First-principles data

We ran r2SCAN on a dilute Rh impurity in GaTa$_2$N (P6$_3$/mmc) and found that its heat of solution of Rh on Ga's site is -0.03 eV, its heat of solution of Rh on Ga's site at saturation is 1.49 eV and its change of volume by one atom of Rh on Ga's site is 1.1 Å³.